HISS gives B on Si's site near the interface of SiO2 on Si(001) (7.8 Å into the Si from interface 1) (remark: one site in one model; shallow levels aren't counted) a stable charge state throughout the Si band gap of -1 e.